{"compound": "amorphous In-Zn oxide (In:Zn = 2:1)", "system": "O atom (bonded to 2 In and 2 Zn; 3.59 Å from the defect) at an O vacancy (charge +2; the missing O was bonded to 2 In and 1 Zn; nearest metals In at 2.1 Å, Zn at 2.4 Å, In at 3.0 Å, Zn at 3.0 Å and In at 3.2 Å)", "method": "HSE06 on r²SCAN geometries", "remark": "such values missed their lab check; a learned potential made the glass; includes a lasting rearrangement of the glass", "quadrupole coupling C_Q of ¹⁷O [MHz]": 2.38}
{"compound": "Ta₄N₃", "space_group": "I4/mmm, tetragonal", "system": "Mnᵢ, defect rock salt, vacancies ordered", "method": "r²SCAN", "Bader charge of Mn [e]": -1.14, "magnetic moment of Mn [μB]": 0, "relaxation volume [Å³]": 12.4, "shortest Mn-Ta distance [Å]": 2.20}
{"compound": "calcium difluoride", "space_group": "Fm3̄m, cubic", "system": "interstitial Br (Brᵢ) diffusion, path: the lowest for long-range travel, charge +1", "method": "HSE", "remark": "not checked against measurements", "migration barrier [eV]": 1.17, "migration volume (positive if pressure raises the barrier) [Å³]": -2.7, "slope of the migration barrier with tensile biaxial strain in the (001) plane (minimum over orientations) [meV/%]": 19, "slope of the migration barrier with tensile biaxial strain in the (001) plane (maximum over orientations) [meV/%]": 24, "slope of the migration barrier with tensile strain under uniaxial stress along [110] (minimum over orientations) [meV/%]": -27, "slope of the migration barrier with tensile strain under uniaxial stress along [110] (maximum over orientations) [meV/%]": 40}
{"compound": "initially bare ZrN(100), after adsorbing 9.5 F per nm²", "system": "0.84 nm² cell", "method": "RPBE//r²SCAN+rVV10", "remark": "a rebuilt layer, which a real surface needn't reach; its electronic state is in doubt", "work function [eV]": 5.21, "change in work function from the unmodified surface [eV]": 3.08}
{"compound": "3C-carborundum", "space_group": "F4̄3m, cubic", "system": "nearest-neighbor C_Si–V_Si pair, 3C polytype, charge -1, spin 3/2, about Cs symmetry, nucleus: Si with 4 C at 1.83 to 1.91 Å, 5.13 Å from the atom with the most spin", "method": "PBEsol on HSE06 geometries", "net spin on the atom (in its Voronoi cell) [electrons]": 0.011}
{"compound": "the gas-phase insertion Sn(CH3)4 + SiHCl → Sn(SiHClCH3)(CH3)3", "method": "ωB97X-D3(BJ)", "activation entropy at 298 K and 1 bar (from separated reactants, singlet path) [J/(mol K)]": -162.5, "zero-point contribution to the activation enthalpy (from separated reactants, singlet path) [kJ/mol]": 7.1}
{"compound": "magnesium monoxide", "space_group": "Fm3̄m, cubic", "system": "nearest-neighbor F_O–Ti_Mg pair, charge +1, spin 1, about C4v symmetry, nucleus: O with 6 Mg at 2.09 to 2.10 Å, 4.69 Å from the atom with the most spin, mean of 4 alike", "method": "HSE", "isotropic ¹⁷O hyperfine coupling a [MHz]": -0.39, "axial ¹⁷O hyperfine coupling b (A∥ = a + 2b) [MHz]": -0.14, "quadrupole coupling eQVzz/h of ¹⁷O [MHz]": -0.03, "net spin on the atom (in its Voronoi cell) [electrons]": 0.001}
{"compound": "rhombohedral barium metatitanate", "space_group": "R3m, rhombohedral", "system": "Coᵢ, growth conditions chosen to minimise the dopant's formation energy, Co chemical potential 0 eV referenced to the element", "method": "r²SCAN with HSE06 band edges", "remark": "a lower state may be missing; not checked against measurements", "formation energy with Fermi level in mid gap [eV]": 2.00}